{"compound": "diamond cubic silicon", "space_group": "Fd-3m", "system": "Cl–Te complex (Cl_i–Te_Si), charge +1, C1 but nearly Cs symmetry, local vibrational mode: the only one, mainly a stretch of Si-Cl", "method": "RPBE at r²SCAN's lattice", "remark": "may depend on the cell's size and k-points", "harmonic frequency [cm-1]": 527}
{"compound": "gas-phase dissociative electron attachment e⁻ + (SiMeCl2)2 → CH3SiCl2SiCl2CH2⁻ + H", "system": "parent molecule: 1,1,2,2-tetrachloro-1,2-dimethyldisilane", "method": "PBE0-D3(BJ)//ωB97X-D3(BJ)", "remark": "not checked against measurements", "thermochemical threshold E_th(0 K) [eV]": 2.03}
{"compound": "atomic P on the ferromagnetic Co(0001) surface", "system": "P at 2.1 at./nm², strongest binding site", "method": "rev-vdW-DF2", "remark": "this method missed its lab check on pure metals", "binding energy of P to the surface with respect to gaseous PH3 minus 3/2 H2 (negative when exothermic) [eV]": -1.52}
{"compound": "isolated neutral Be–Mg diatomic system", "system": "lowest-lying state found, rV(r)/(Z_1Z_2) in atomic units", "method": "scalar-relativistic r²SCAN", "remark": "not checked against measurements", "screening function Φ(R = 0.05 Å)": 0.719, "screening function Φ(R = 0.07 Å)": 0.646, "screening function Φ(R = 0.1 Å)": 0.554, "screening function Φ(R = 0.125 Å)": 0.488, "screening function Φ(R = 0.15 Å)": 0.431, "screening function Φ(R = 0.2 Å)": 0.343}